Computed values

With r2SCAN, we obtain for Cd2HgS2Se (space group No. 44) a calculated smallest direct gap of 0.673 eV.